Calculated properties

| Formula | Symmetry | Theory | Result |
|---|---|---|---|
| Ba₃AuIn₃Ge₂ | P6̄2m, No. 189 | r2SCAN | interband contribution to ε_2 at 0.5 eV 17; interband contribution to ε_2 at 0.75 eV 22; interband contribution to ε_2 at 1 eV 41; interband contribution to ε_2 at 1.25 eV 36; interband contribution to ε_2 at 1.5 eV 32; interband contribution to ε_2 at 2 eV 23 |
| Sn4BiSb | Pmmm | r2SCAN+rVV10 | interband contribution to ε_2 at 0.5 eV 129; interband contribution to ε_2 at 0.75 eV 63; interband contribution to ε_2 at 1 eV 40; interband contribution to ε_2 at 1.25 eV 24; interband contribution to ε_2 at 1.5 eV 21; interband contribution to ε_2 at 2 eV 21 |
| Ba₃Ru₂O₇ | I4/mmm, No. 139 | r2SCAN | interband contribution to ε_2 at 0.5 eV 3.2; interband contribution to ε_2 at 0.75 eV 8.5; interband contribution to ε_2 at 1 eV 12; interband contribution to ε_2 at 1.25 eV 1.3; interband contribution to ε_2 at 1.5 eV 0.23; interband contribution to ε_2 at 2 eV 0.38 |
| Sc3NiRu2Ga3 | P-62m | r2SCAN | interband contribution to ε_2 at 3 eV 15; interband contribution to ε_2 at 5 eV 9.0 |
| Sr₂Rh₃AgSn₄ | P4̄m2, No. 115 | r2SCAN | interband contribution to ε_2 at 3 eV 6.3; interband contribution to ε_2 at 5 eV 6.0 |
| CaCu4Si2 | Cmmm | r2SCAN | interband contribution to ε_2 at 0.5 eV 29; interband contribution to ε_2 at 0.75 eV 23; interband contribution to ε_2 at 1 eV 16; interband contribution to ε_2 at 1.25 eV 13; interband contribution to ε_2 at 1.5 eV 12; interband contribution to ε_2 at 2 eV 8.6 |
| Ba2MgAu4Al3 | P-4m2 | r2SCAN | interband contribution to ε_2 at 3 eV 6.3; interband contribution to ε_2 at 5 eV 6.4 |
| CaAuIn₆ | P4/mmm, No. 123 | r2SCAN | interband contribution to ε_2 at 3 eV 12; interband contribution to ε_2 at 5 eV 2.8 |
| Pr₃Ni₄Ge₄ | Immm, No. 71 | r2SCAN | interband contribution to ε_2 at 3 eV 8.9; interband contribution to ε_2 at 5 eV 9.0 |
| TiWZn | P4/nmm, No. 129 | r2SCAN | interband contribution to ε_2 at 3 eV 23; interband contribution to ε_2 at 5 eV 13 |
| HfTiPd₂Cu₂In₂ | P4̄m2, No. 115 | r2SCAN | interband contribution to ε_2 at 0.5 eV 18; interband contribution to ε_2 at 0.75 eV 26; interband contribution to ε_2 at 1 eV 37; interband contribution to ε_2 at 1.25 eV 35; interband contribution to ε_2 at 1.5 eV 20; interband contribution to ε_2 at 2 eV 14 |
| Mg₃Ag₂Al | Fd3̄m, No. 227 | r2SCAN | interband contribution to ε_2 at 0.5 eV 93; interband contribution to ε_2 at 0.75 eV 94; interband contribution to ε_2 at 1 eV 79; interband contribution to ε_2 at 1.25 eV 64; interband contribution to ε_2 at 1.5 eV 53; interband contribution to ε_2 at 2 eV 23 |
| La₃Mg₂Zn | P4/mmm, No. 123 | r2SCAN | interband contribution to ε_2 at 0.5 eV 57; interband contribution to ε_2 at 0.75 eV 35; interband contribution to ε_2 at 1 eV 40; interband contribution to ε_2 at 1.25 eV 34; interband contribution to ε_2 at 1.5 eV 27; interband contribution to ε_2 at 2 eV 19 |
| NbPd₂Zn | P4/mmm, No. 123 | r2SCAN | interband contribution to ε_2 at 0.5 eV 45; interband contribution to ε_2 at 0.75 eV 41; interband contribution to ε_2 at 1 eV 38; interband contribution to ε_2 at 1.25 eV 35; interband contribution to ε_2 at 1.5 eV 32; interband contribution to ε_2 at 2 eV 20 |
| Zn₃Sn | P1̄, No. 2 | r2SCAN | interband contribution to ε_2 at 0.5 eV 72; interband contribution to ε_2 at 0.75 eV 55; interband contribution to ε_2 at 1 eV 54; interband contribution to ε_2 at 1.25 eV 47; interband contribution to ε_2 at 1.5 eV 40; interband contribution to ε_2 at 2 eV 32 |
| Ti₂N₂S | P6₃/mmc, No. 194 | r2SCAN | interband contribution to ε_2 at 0.5 eV 0.00; interband contribution to ε_2 at 0.75 eV 0.02; interband contribution to ε_2 at 1 eV 0.31; interband contribution to ε_2 at 1.25 eV 1.8; interband contribution to ε_2 at 1.5 eV 2.6; interband contribution to ε_2 at 2 eV 8.0 |
| Ta10Ge6B | P-31m | r2SCAN | interband contribution to ε_2 at 3 eV 16; interband contribution to ε_2 at 5 eV 12 |
| Au2SbSe | R-3m | r2SCAN | interband contribution to ε_2 at 0.5 eV 75; interband contribution to ε_2 at 0.75 eV 56; interband contribution to ε_2 at 1 eV 58; interband contribution to ε_2 at 1.25 eV 36; interband contribution to ε_2 at 1.5 eV 24; interband contribution to ε_2 at 2 eV 20 |
| YNiBC | P4/nmm, No. 129 | r2SCAN | interband contribution to ε_2 at 0.5 eV 7.5; interband contribution to ε_2 at 0.75 eV 18; interband contribution to ε_2 at 1 eV 20; interband contribution to ε_2 at 1.25 eV 23; interband contribution to ε_2 at 1.5 eV 21; interband contribution to ε_2 at 2 eV 18 |
| YMg5Cu2 | Immm | r2SCAN | interband contribution to ε_2 at 0.5 eV 73; interband contribution to ε_2 at 0.75 eV 43; interband contribution to ε_2 at 1 eV 25; interband contribution to ε_2 at 1.25 eV 22; interband contribution to ε_2 at 1.5 eV 17; interband contribution to ε_2 at 2 eV 15 |
| La₂RhPdAs₂O₂ | P4̄m2, No. 115 | r2SCAN | interband contribution to ε_2 at 0.5 eV 13; interband contribution to ε_2 at 0.75 eV 12; interband contribution to ε_2 at 1 eV 5.4; interband contribution to ε_2 at 1.25 eV 1.7; interband contribution to ε_2 at 1.5 eV 0.55; interband contribution to ε_2 at 2 eV 3.9 |
| Ir₂HfGa | I4/mmm, No. 139 | r2SCAN | interband contribution to ε_2 at 0.5 eV 1.6; interband contribution to ε_2 at 0.75 eV 3.2; interband contribution to ε_2 at 1 eV 5.1; interband contribution to ε_2 at 1.25 eV 7.2; interband contribution to ε_2 at 1.5 eV 10; interband contribution to ε_2 at 2 eV 13 |
| Sc2Ag2Al | Cmmm | r2SCAN | interband contribution to ε_2 at 0.5 eV 80; interband contribution to ε_2 at 0.75 eV 54; interband contribution to ε_2 at 1 eV 45; interband contribution to ε_2 at 1.25 eV 28; interband contribution to ε_2 at 1.5 eV 20; interband contribution to ε_2 at 2 eV 15 |
| Er₂Ni₃Si₅ | Ibam, No. 72 | r2SCAN | interband contribution to ε_2 at 0.5 eV 62; interband contribution to ε_2 at 0.75 eV 45; interband contribution to ε_2 at 1 eV 37; interband contribution to ε_2 at 1.25 eV 27; interband contribution to ε_2 at 1.5 eV 21; interband contribution to ε_2 at 2 eV 17 |
| Sc2IrPtIn4 | Amm2 | r2SCAN | interband contribution to ε_2 at 3 eV 16; interband contribution to ε_2 at 5 eV 9.2 |
| Zr₂IrCu | P2₁/m, No. 11 | r2SCAN | interband contribution to ε_2 at 0.5 eV 72; interband contribution to ε_2 at 0.75 eV 58; interband contribution to ε_2 at 1 eV 41; interband contribution to ε_2 at 1.25 eV 33; interband contribution to ε_2 at 1.5 eV 26; interband contribution to ε_2 at 2 eV 20 |
| Sc₅IrAu₄ | P4/mmm, No. 123 | r2SCAN | interband contribution to ε_2 at 3 eV 6.7; interband contribution to ε_2 at 5 eV 9.1 |
| RbYCu₂Sb₂ | P3̄m1, No. 164 | r2SCAN+rVV10 | interband contribution to ε_2 at 0.5 eV 0.99; interband contribution to ε_2 at 0.75 eV 0.15; interband contribution to ε_2 at 1 eV 1.0; interband contribution to ε_2 at 1.25 eV 2.5; interband contribution to ε_2 at 1.5 eV 5.1; interband contribution to ε_2 at 2 eV 15 |
| TiPt4Zn3 | Pmma | r2SCAN | interband contribution to ε_2 at 0.5 eV 33; interband contribution to ε_2 at 0.75 eV 40; interband contribution to ε_2 at 1 eV 44; interband contribution to ε_2 at 1.25 eV 46; interband contribution to ε_2 at 1.5 eV 31; interband contribution to ε_2 at 2 eV 21 |
| ZrNb₄Mo | C2/m, No. 12 | r2SCAN | interband contribution to ε_2 at 0.5 eV 163; interband contribution to ε_2 at 0.75 eV 79; interband contribution to ε_2 at 1 eV 43; interband contribution to ε_2 at 1.25 eV 31; interband contribution to ε_2 at 1.5 eV 24; interband contribution to ε_2 at 2 eV 21 |
| La₂Ag₃InAl₄ | P4̄m2, No. 115 | r2SCAN | interband contribution to ε_2 at 0.5 eV 53; interband contribution to ε_2 at 0.75 eV 27; interband contribution to ε_2 at 1 eV 20; interband contribution to ε_2 at 1.25 eV 20; interband contribution to ε_2 at 1.5 eV 18; interband contribution to ε_2 at 2 eV 20 |
| WNiRhIr | I-4m2 | r2SCAN | interband contribution to ε_2 at 0.5 eV 92; interband contribution to ε_2 at 0.75 eV 53; interband contribution to ε_2 at 1 eV 39; interband contribution to ε_2 at 1.25 eV 34; interband contribution to ε_2 at 1.5 eV 27; interband contribution to ε_2 at 2 eV 32 |